DFT results

| compound | space group | system | method | remark | result |
|---|---|---|---|---|---|
| Au2BCIn2Ni4 | No. 139 | - | r2SCAN | - | cell volume per atom 13 Å^3/atom |
| Lu3InS6 | R3 | - | HSE06 | - | calculated energy band gap 2.8 eV |
| Mo2Nb3W2 | No. 166 | - | PBEsol | - | N(E) within ~0.2 eV of EF 0.525 states/eV per atom; Hill shear modulus 98.96 GPa; E_VRH 262.4 GPa; c11 376.3 GPa; c12 177.9 GPa; c13 198.2 GPa |
| Hg6S5Se | No. 157 | - | PET-OMat-S (machine-learned potential) | - | cell volume per atom 28 Å^3/atom |
| PdPtTe2 | Pmmm | - | PET-OMat-S (machine-learned potential) | - | Hill shear modulus 12.86 GPa; E_VRH 36.35 GPa; Poisson's ratio from the Hill-averaged bulk and shear moduli 0.413; polycrystalline longitudinal sound velocity 3.210 km s⁻¹; transverse sound velocity vt of the polycrystalline aggregate 1.236 km s⁻¹; Debye characteristic temperature from elastic data 138.3 K |
| LaRbSe2 | No. 164 | - | r2SCAN | - | ρ_calc 4.567 g/cm3; mean nearest-neighbour (NN) spacing 3.165 Å; unit cell dimension a 4.420 Å; c-axis length 8.217 Å; average of the 6 shortest interatomic distances from the Rb site 3.542 Å |
| AlGaI8Li2 | No. 5 | - | HSE06 | - | calculated minimum vertical band gap 3.811 eV |
| Ta3In | P4/mmm | +2.4% uniaxial strain along [001], other dimensions held | r2SCAN | - | resistivity–mean free path product in the basal plane 13.33 10⁻¹⁶ Ω m²; ρλ product along [001] 33.01 10⁻¹⁶ Ω m²; energy relative to the unstrained structure 7.059 meV/atom; stress along the uniaxial loading direction (positive for tension) 4.923 GPa |
| Hg3MgSe2Te2 | No. 156 | at 8 GPa | PBEsol | without LO-TO splitting | highest optical phonon frequency at Γ 320 cm⁻¹ |
| AlAu2CaMg | No. 22 | - | HSEsol | - | cell volume per atom 21 Å^3/atom |
| Cd2Hg2SeTe3 | P3m1 | - | PBEsol | - | formation energy per atom -0.3 eV atom⁻¹ |
| FGdTe | No. 129 | - | SevenNet-l3i5+D3(BJ) (machine-learned potential) | - | compression modulus 83 GPa |
| Y2O2Te | I4/mmm | at 2.5 GPa | PET-MAD-S 1.6 (machine-learned potential) | - | mean phonon thermal conductivity κph at a temperature of 300 K 14.26 W/m·K; in-plane (⊥ c) lattice thermal conductivity at 300 K 17.44 W/m·K; κph ∥ c at 300 K 7.891 W/m·K; isotopically pure lattice thermal conductivity κ_pure at 300 K, averaged over x, y and z 14.67 W/m·K |
| BrCdCl5RbY | No. 1 | - | HSE06 | - | calculated energy band gap 5.2 eV |
| Zr2PbGeS6Se2 | Cm | +1% biaxial strain in the (100) plane | r2SCAN+D3(BJ) | without LO-TO splitting | highest optical phonon frequency at Γ 534 cm⁻¹ |
| BiO2 | C2/c | - | r2SCAN | - | frequency of the lowest Γ-point optical mode (negative values denote imaginary frequencies) 55.78 cm⁻¹; mean clamped-ion dielectric constant 6.285; long-wavelength index of refraction (isotropic average) 2.507 |